Task: estimate the r²SCAN result for Co3Ni2Cu2 (space group R3m).
Answer: electronic density of states near the Fermi level (within about 0.4 eV) 0.801 states/eV per atom, spin polarization P close to the Fermi level -66.00 % and largest single-site spin moment (m_max) 1.948 μ_B

Q: What does optB86b-vdW give for a (110)-oriented slab of Ti3TaNb intermetallic (thickness: approx. 10 Å, indexing: ordered cell)?
A: The electronic density of states near the Fermi level (within about 0.2 eV) is 1.626 states/eV per atom.